First-principles data

## cubic In4AsN3 (space group Pm-3m)
LDA results
remark: doubtful: it includes the strain energy of another functional's geometry
energy of mixing from InN and InAs in the Fm-3m structure: 407.1 meV/atom